Computed values

gaseous CoH(iPr-amd), name: (N,N'-diisopropylacetamidinato)hydridocobalt by ωB97X-D3(BJ) -> Co–H distance (center to ligand) 1.595 Å, shortest Co–N bond length (central atom to ligand) 2.019 Å, max. central atom-ligand distance d(Co-N) 2.029 Å, smallest H–Co–N bond angle 139 °, ∠(H–Co–N)_max 155 °, angle subtended at Co by two N atoms 66 °